First-principles data

PET-OMat-S (machine-learned potential) predicts that the (001) surface of Co2Cu3 (Immm) (6.1 Å film) has an E_surf of 1.80 J/m2.